We ran optB86b-vdW on r2SCAN geometries on Pt_Ta in N6 Ta5 in P6_3/mcm (the lowest of the inequivalent sites) (remark: not checked against measurements) and found that its Pt impurity formation energy, referenced to bulk Pt and bulk Ta is 4.82 eV.
We ran PBEsol on r2SCAN geometries on interstitial Li in TiC in Fm-3m (remark: not checked against measurements) and found that its Li defect formation energy (reference: elemental bulk Li) is 3.87 eV.
When Fe_N in Al1 N2 Ti1 in I4_1/amd (an ordered alloy) is calculated with DFT-r2SCAN (remark: not checked against measurements), the Fe impurity formation energy, referenced to bulk Fe and N2 is 8.75 eV.
We ran optB86b-vdW on r2SCAN geometries on Os_Si in titanium monosilicide (TiSi) in Pnma (rich limits set by the pure elements or spontaneous vacancies, ignoring other compounds) (remark: not checked against measurements) and found that its Os impurity formation energy in the Ti-rich limit, referenced to bulk Os is 0.22 eV and its Os impurity formation energy in the Si-rich limit, referenced to bulk Os is 1.76 eV.
When Sc_Zr in zirconium diboride (ZrB2) in P6/mmm is calculated with DFT-r2SCAN (remark: not checked against measurements; may not be converged with the cell's size), the Sc impurity formation energy, referenced to bulk Sc and bulk Zr is 0.02 eV.
We ran RPBE on r2SCAN geometries on Be on C's site in Ti3SiC2 in P63/mmc (remark: not checked against measurements) and found that its Be impurity formation energy, referenced to bulk Be and diamond is 3.45 eV.
We ran r2SCAN+rVV10 on rescaled r2SCAN geometries on chlorine trapped by the niobium vacancy in niobium carbide (NbC) in Fm-3m (Cl next to 5 Nb and 9 C, host C displaced off the lattice sites, including the vacancy's formation, Cl taken from Cl2 gas, removed Nb referred to the pure element) (remark: not checked against measurements; the defect's cell may have distorted, which slightly raises its energy) and found that its heat of solution without zero-point correction is 6.04 eV and its ZPE-corrected solution energy (ZPE from r2SCAN) is 6.08 eV.
We ran RPBE on r2SCAN geometries on Sc_Ni in nickel monoaluminide (NiAl) in Pm-3m (rich limits set by the pure elements or spontaneous vacancies, ignoring other compounds) (remark: not checked against measurements) and found that its Sc impurity formation energy in the Ni-rich limit, referenced to bulk Sc is 1.99 eV and its Sc impurity formation energy in the Al-rich limit, referenced to bulk Sc is 0.95 eV.
When K_Al in titanium trialuminide (TiAl3) in I4/mmm (the lowest of the inequivalent sites) is calculated with RPBE on r2SCAN geometries (remark: not checked against measurements), the K impurity formation energy, referenced to bulk K and bulk Al is 4.89 eV.
When a silver-on-nitrogen substitution in VN in P-6m2 is calculated with DFT-r2SCAN (remark: not checked against measurements), the Ag impurity formation energy, referenced to bulk Ag and N2 is 12.16 eV.
When an extra Fe atom in organosilicate glass (SiCOH) with two methyl groups to three Si (charge +1, Fermi level at mid-gap, mean over cells' lowest sites) is calculated with HSE06 on r2SCAN geometries (remark: not checked against measurements; the glass is a bond-switching model), the E_sol vs. isolated Fe atom is -1.31 eV.
When Mn_O in iridium oxide (IrO2) in P4_2/mnm (rich limits set by the pure elements or spontaneous vacancies, ignoring other compounds) is calculated with optB86b-vdW on r2SCAN geometries (remark: not checked against measurements), the Mn impurity formation energy in the Ir-rich limit, referenced to bulk Mn is 2.87 eV and the Mn impurity formation energy in the O-rich limit, referenced to bulk Mn is 4.29 eV.
We ran PBEsol on r2SCAN geometries on Ag_Sc in Al1 Sc1 in Pm-3m (remark: not checked against measurements) and found that its Ag impurity formation energy, referenced to bulk Ag and bulk Sc is 0.82 eV.
When bromine trapped by the nitrogen vacancy in hafnium nitride (HfN) in Fm-3m (Br next to 6 Hf and 12 N, including the vacancy's formation, Br taken from HBr with release of H2, removed N referred to the pure element) is calculated with PBEsol on rescaled r2SCAN geometries (remark: not checked against measurements), the heat of solution without zero-point correction is 7.80 eV and the ZPE-corrected solution energy (ZPE from r2SCAN) is 7.82 eV.
When an added Co atom in a-As2Se3 (charge +1, Fermi level at mid-gap, mean over cells' lowest sites) is calculated with r2SCAN+rVV10 on r2SCAN geometries (remark: not checked against measurements; a learned potential made the glass; the guest binds to a flaw of the glass in some cells), the solution energy with respect to elemental bulk Co is 0.12 eV and the E_sol vs. isolated Co atom is -4.77 eV.
When interstitial Cl in TaB2 in P6/mmm (most stable site, Cl next to 1 B, Cl taken from Cl2 gas) is calculated with DFT-r2SCAN (remark: not checked against measurements; the real crystal is probably full of vacancies, unlike this ideal one; the small cell strains the interstitial, raising its energy), the heat of solution without zero-point correction is 11.20 eV and the heat of solution with zero-point correction is 11.27 eV.